{"formula": "Nb3RuCN2", "sg": "No. 107", "case": "under 6 GPa", "xc": "DFT-PBE", "N(E) within ~0.2 eV of EF [states/eV per atom]": 0.572}
{"formula": "NbAg intermetallic", "sg": "No. 123", "xc": "DFT-r2SCAN", "N(E) within ~0.2 eV of EF [states/eV per atom]": 0.895, "⟨vF⟩ [10⁵ m/s]": 5.594, "ΔE relative to Pmma [meV/atom]": -4.16}
{"formula": "TiOCl", "case": "nanosheet", "xc": "DFT-PBEsol", "N(E) within ~0.2 eV of EF [states/eV per atom]": 0.492}
{"formula": "Ag2NiSn intermetallic", "sg": "No. 216", "xc": "DFT-PBE", "N(E) within ~0.2 eV of EF [states/eV per atom]": 0.456, "⟨vF⟩ [10⁵ m/s]": 7.377}
{"formula": "Hg3Bi intermetallic", "sg": "No. 225", "xc": "DFT-r2SCAN", "remark": "doubtful", "N(E) within ~0.2 eV of EF [states/eV per atom]": 0.416}
{"formula": "TaWS2Se2", "sg": "No. 156", "case": "under 2 GPa", "xc": "DFT (LDA)", "N(E) within ~0.2 eV of EF [states/eV per atom]": 0.434}
{"formula": "WReS2Se2", "sg": "P-6m2", "case": "-0.8% biaxial strain in the (11-20) plane", "xc": "PBE+D3(BJ)", "N(E) within ~0.2 eV of EF [states/eV per atom]": 0.366, "strain energy Es [meV/atom]": 1.317, "average in-plane stress (tensile positive) [GPa]": -1.277}
{"formula": "TiGeSi", "sg": "No. 43", "case": "+0.8% (001) biaxial strain", "xc": "DFT-PBEsol", "N(E) within ~0.2 eV of EF [states/eV per atom]": 0.370, "strain energy Es [meV/atom]": 1.973, "average in-plane stress (tensile positive) [GPa]": 3.194}
{"formula": "NbMo intermetallic", "sg": "No. 65", "xc": "rVV10", "N(E) within ~0.2 eV of EF [states/eV per atom]": 0.672, "⟨vF⟩ [10⁵ m/s]": 7.149}
{"formula": "Li2AuSb", "sg": "F-43m", "case": "+0.8% uniaxial strain along [111]", "xc": "DFT-PBE", "N(E) within ~0.2 eV of EF [states/eV per atom]": 0.085}
{"formula": "MoNbN2", "sg": "P4/mmm", "case": "on the lattice of ZrNbN2", "xc": "rev-vdW-DF2", "N(E) within ~0.2 eV of EF [states/eV per atom]": 0.749, "⟨vF⟩ [10⁵ m/s]": 4.735, "maximum atom-resolved spin moment [μ_B]": 0.000}
{"formula": "WMo2 intermetallic", "sg": "No. 164", "xc": "PW91", "N(E) within ~0.2 eV of EF [states/eV per atom]": 0.556}
{"formula": "PbSnSe2Te", "sg": "No. 160", "xc": "DFT (LDA)", "N(E) within ~0.2 eV of EF [states/eV per atom]": 0.410}
{"formula": "Co2Cu3 intermetallic", "sg": "No. 166", "case": "+3% (0001) biaxial strain", "xc": "LAK", "N(E) within ~0.2 eV of EF [states/eV per atom]": 0.498, "spin polarisation near the Fermi level [%]": -48.00, "maximum atom-resolved spin moment [μ_B]": 1.995}
{"formula": "beta-Sn", "xc": "DFT-r2SCAN", "N(E) within ~0.2 eV of EF [states/eV per atom]": 0.447, "⟨vF⟩ [10⁵ m/s]": 13.26, "polycrystalline shear modulus in the Voigt-Reuss-Hill approximation [GPa]": 22.67, "VRH-averaged elastic modulus E [GPa]": 59.75, "c11 [GPa]": 77.68, "c12 [GPa]": 56.42, "observed": "shear modulus = 18.4 GPa (cast), Young's modulus = 44 GPa (β (tetragonal)), C11 = 75.29 GPa (white tin, single crystal, 288 K), C12 = 61.56 GPa (white tin, single crystal, 288 K)"}
{"formula": "lithium indium silicide Li2InSi", "sg": "No. 194", "case": "under 2 GPa", "xc": "rSCAN", "remark": "doubtful", "N(E) within ~0.2 eV of EF [states/eV per atom]": 0.429}
{"formula": "titanium aluminum nitride Ti3AlN4", "sg": "No. 166", "xc": "DFT-PBEsol", "N(E) within ~0.2 eV of EF [states/eV per atom]": 0.367, "polycrystalline shear modulus in the Voigt-Reuss-Hill approximation [GPa]": 197.1, "VRH-averaged elastic modulus E [GPa]": 481.0, "c11 [GPa]": 543.6, "c12 [GPa]": 147.6, "c13 [GPa]": 161.8}
{"formula": "MoPtNi intermetallic", "sg": "No. 44", "case": "ε_[001] = +1%, uniaxial", "xc": "DFT-PBEsol", "N(E) within ~0.2 eV of EF [states/eV per atom]": 0.669, "⟨vF⟩ [10⁵ m/s]": 4.201, "strain energy Es [meV/atom]": 1.280, "stress along the uniaxial loading direction (positive for tension) [GPa]": 3.222}
{"formula": "cobalt hafnium zirconium silicide Co4HfZrSi4", "sg": "No. 12", "xc": "DFT (LDA)", "N(E) within ~0.2 eV of EF [states/eV per atom]": 0.542}
{"formula": "fluorite-type NiSi2", "case": "ε_[001] = -2.4%, uniaxial", "xc": "DFT-PBEsol", "N(E) within ~0.2 eV of EF [states/eV per atom]": 0.295, "⟨vF⟩ [10⁵ m/s]": 6.547, "strain energy Es [meV/atom]": 2.003, "stress along the uniaxial loading direction (positive for tension) [GPa]": -2.037}
{"formula": "CoMo2 intermetallic", "sg": "No. 69", "xc": "LAK", "N(E) within ~0.2 eV of EF [states/eV per atom]": 0.489, "⟨vF⟩ [10⁵ m/s]": 5.380}
{"formula": "WC-type TaN", "case": "under 12 GPa", "xc": "WC", "N(E) within ~0.2 eV of EF [states/eV per atom]": 0.036}
{"formula": "lead germanide PbGe", "sg": "No. 186", "case": "+1.5% (11-20) biaxial strain", "xc": "LAK", "N(E) within ~0.2 eV of EF [states/eV per atom]": 0.136, "strain energy Es [meV/atom]": 3.535, "average in-plane stress (tensile positive) [GPa]": 1.090}
{"formula": "BiSbGa2Te6", "sg": "No. 6", "case": "ε_[010] = -2.25%, uniaxial", "xc": "vdW-DF-cx", "N(E) within ~0.2 eV of EF [states/eV per atom]": 0.359}
{"formula": "rock-salt VN", "sg": "No. 225", "xc": "DFT-PBEsol", "N(E) within ~0.2 eV of EF [states/eV per atom]": 0.803, "⟨vF⟩ [10⁵ m/s]": 4.430}
{"formula": "Ga4Sb3As", "sg": "P3m1", "xc": "PBE+D2", "N(E) within ~0.2 eV of EF [states/eV per atom]": 0.036}
{"formula": "GeSnSe2Te", "sg": "No. 160", "xc": "DFT (LDA)", "N(E) within ~0.2 eV of EF [states/eV per atom]": 0.388}
{"formula": "LaPb3 intermetallic", "sg": "No. 221", "case": "cell parameters taken from LaSn3", "xc": "DFT-PBEsol", "remark": "doubtful", "N(E) within ~0.2 eV of EF [states/eV per atom]": 0.626, "⟨vF⟩ [10⁵ m/s]": 5.681}
{"formula": "SiGa", "sg": "No. 119", "xc": "DFT-r2SCAN", "N(E) within ~0.2 eV of EF [states/eV per atom]": 0.379, "⟨vF⟩ [10⁵ m/s]": 12.52}
{"formula": "niobium sulfide NbS2", "case": "nanosheet, uniaxial strain εyy = +1.5%, y in-plane and ⊥ shortest lattice vector", "xc": "DFT-PBE", "N(E) within ~0.2 eV of EF [states/eV per atom]": 0.896, "strain energy Es [meV/atom]": 1.682, "in-plane uniaxial stress (+ tensile, − compressive) [N/m]": 1.277}
{"formula": "CoFe intermetallic", "sg": "No. 166", "case": "R-3m starting geometry", "xc": "DFT-r2SCAN", "N(E) within ~0.2 eV of EF [states/eV per atom]": 0.776, "spin polarisation near the Fermi level [%]": -66.94, "maximum atom-resolved spin moment [μ_B]": 2.811, "observed": "CoFe (ordered CsCl type, Pm-3m): ordered moment = 3.05 μB (for Fe, approximate)"}
{"formula": "hafnium zirconium tungsten carbide HfZr2WC4", "sg": "No. 8", "xc": "DFT-PBE", "N(E) within ~0.2 eV of EF [states/eV per atom]": 0.293}